Compound & Theory & C-Si bond length in the transition state (breaking bond) [Å] & Magnitude of the imaginary vibrational wavenumber at the saddle point, slab kept rigid [cm^-1] & net charge on the adsorbate at the saddle point (Bader partitioning) [e] & Zero-point energy correction to the forward activation energy [eV] \\
\hline
SiHCH3* → CH3* + SiH* on Ni/Si-terminated NiSi(111) & rev-vdW-DF2 & 2.19 & 253 & -0.15 & -0.04 \\
fragmentation of the cyclic adsorbate C(CH2CH3)(SiI3)CHCHCHCH into ethyl-Cp and SiI3 adspecies on the silicon-terminated (111) facet of NiSi2 & rev-vdW-DF2 & 2.74 & 99 & -1.05 & -0.06 \\